PBEsol predicts that a neutral Pt-on-As antisite in CaPtAs (space group P-6m2) (24-atom cell, from the pure elements) has a formation enthalpy of 1.71 eV. HSE06 predicts that Cr4Ru8Be3Sn (space group Pm-3m) has a theoretical band gap of 0.00 eV. HSE06 predicts that the (100) surface of MgAuZn2 (space group I4/mmm, tetragonal) (t_film = 6.0 Å) (remark: doubtful: it includes the strain energy of another functional's geometry) has a specific surface energy of 1.03 J/m2. vdW-DF-C09 gives Hf4S5Se2Te (space group Cm, monoclinic) (remark: doubtful: the average over energy may be far from the value at the Fermi level itself, and can even change the other way) an average DOS within approximately ±0.4 eV of the Fermi level of 0.179 states/eV per atom. HSE06 predicts that the (110) surface of Pd3AuZn4 (space group P4/mmm, tetragonal) (t_film = 4.1 Å) has a theoretical band gap of 0.00 eV. HSE06 predicts that HfAg4Zn5 (space group P4/mmm, tetragonal) has an average DOS within approximately ±0.2 eV of the Fermi level of 0.310 states/eV per atom. r2SCAN predicts that Zn substituting for Ni (site 2 of 2) in α-NiMoO4 (space group C2/m) (1 in 4) has a length of lattice vector a of 9.615 Å, a b-axis lattice constant of 8.782 Å, a cell length c of 7.632 Å, an average nearest-neighbor distance at the 6-coordinate dopant site of 2.071 Å and a per-atom volume change ΔV/V0 of 1.001 %. r2SCAN+D3(BJ)-ATM predicts that a neutral Al vacancy (V_Al) in Y8GaAl2 (space group P-1, triclinic) (periodic cell with 33 atoms) has an average DOS within approximately ±0.4 eV of the Fermi level of 1.027 states/eV per atom. PBEsol gives the (110) surface of La3RhAu (space group Cmcm, orthorhombic) (t_film = 11.7 Å) a theoretical band gap of 0.00 eV. PBEsol predicts that a substitutional Cl impurity at the O site (Cl_O) (site 4 of 4) in Ba3Sn2O7 (space group Cmmm, orthorhombic) (1 in every 14 substituted) has a substitutional energy of 0.70 eV. HSE06 gives Pb2SSe (space group P4/nmm) a mean atomic volume of 28.0 A^3/atom. RS-DDH gives AuAgF6 (space group P312, trigonal) a theoretical largest gap near EF of 2.945 eV and a theoretical E_gap (HOMO-LUMO) of 2.945 eV.